Simulation summary

Ti2W3 in C2/m, (100) surface, 12.9 Å film | rev-vdW-DF2 (remark: doubtful: it includes the strain energy of another functional's geometry) | γ_surf: 3.49 J/m²
As2Se3, v_As^{0} defect (3-fold site) in a sheet, 30 atoms per supercell | PBE (remark: doubtful) | total magnetization of the cell: 0.456 Bohr magnetons | maximum site-projected spin moment: 0.118 Bohr magnetons
CoPI in Pca21, sheet, 1 layer | MACE-MPA-0 (machine-learned potential) (remark: doubtful: it includes the strain energy of another functional's geometry) | formation energy: -0.17 eV per atom
BaPtP in P213, K substituting for Ba, 1 in 8 | LDA (remark: doubtful: it includes the strain energy of another functional's geometry) | substitutional energy: 1.49 eV
(001)-oriented CoPt surface in #51, 13.7-Å-thick slab | AM05 | N(E) within ~0.2 eV of E_F: 1.188 states/eV per atom | spin polarization near E_F: -64.98 % | maximum site-projected spin moment: 1.919 Bohr magnetons
WGeSi in #12, Ga_Si defect, sublattice concentration 1/12 | r2SCAN | N(E) within ~0.4 eV of E_F: 0.167 states/eV per atom
(110)-oriented zinc-blende AlAs surface in #216, 12.2-Å-thick slab | PBE0@PBE | CBM depth below vacuum: 3.79 eV; vs expt.: AlAs (zincblende, F-43m): electron affinity 3.5 eV (298 K)
ordered Mg0.5Zn0.5O in #166 | r2SCAN | formation energy: -2.25 eV per atom
(11-20)-oriented Ga3NAs2 surface in #156, 5.6-Å-thick slab | PBEsol+D3(BJ) | ionisation energy: 5.09 eV
(11-20)-oriented AlBAsSb surface in #160, 5.8-Å-thick slab | PBE | ionisation energy: 4.14 eV
InGa2AlO6 in R3, neutral Al-on-In antisite, 40-atom cell, from the pure elements | RPBE (remark: doubtful: it includes the strain energy of another functional's geometry) | formation enthalpy: -3.85 eV
(001)-oriented MoO2 surface in #227, 8.1-Å-thick slab | LDA+U (remark: doubtful: it includes the strain energy of another functional's geometry) | γ_surf: 0.05 J/m²